Calculated properties

According to r2SCAN+rVV10, LaYBi$_2$ (space group R$\bar{3}$m) has a states at Fermi level with spin-orbit coupling of 0.16 per eV per atom. At the r2SCAN level, YScCTe (space group P$\bar{6}$m2) shows a states at Fermi level with spin-orbit coupling of 0.14 per eV per atom. At the r2SCAN level, Nb$_{14}$WFe (space group P4/mmm) shows a states at Fermi level with spin-orbit coupling of 1.10 per eV per atom and a cohesive energy with spin-orbit coupling of 6.30 eV/atom. According to r2SCAN+rVV10, Gd$_2$TeI$_2$ (space group R$\bar{3}$m) has a states at Fermi level with spin-orbit coupling of 0.33 per eV per atom. At the r2SCAN level, V4ReRu (space group P4/mmm) shows a states at Fermi level with spin-orbit coupling of 0.55 per eV per atom. At the r2SCAN+rVV10 level, TaVSe$_3$ (space group C2/m) shows a states at Fermi level with spin-orbit coupling of 0.17 per eV per atom. At the r2SCAN level, HfTa$_2$Co$_9$ (space group R$\bar{3}$m) shows a states at Fermi level with spin-orbit coupling of 1.18 per eV per atom and a cohesive energy with spin-orbit coupling of 5.32 eV/atom. According to r2SCAN, TaPd$_{14}$Cu (space group P4/mmm) has a states at Fermi level with spin-orbit coupling of 0.81 per eV per atom. At the r2SCAN level, Sr$_3$AgSn$_3$ (space group C2/m) shows a states at Fermi level with spin-orbit coupling of 0.26 per eV per atom. According to r2SCAN, Sr$_8$PtIn$_2$ (space group C2/m) has a states at Fermi level with spin-orbit coupling of 0.73 per eV per atom. According to r2SCAN, TiPd$_2$Au (space group Pmmn) has a states at Fermi level with spin-orbit coupling of 0.51 per eV per atom. According to r2SCAN, La$_3$IrC$_4$ (space group C2/m) has a states at Fermi level with spin-orbit coupling of 0.19 per eV per atom and a cohesive energy with spin-orbit coupling of 6.48 eV/atom.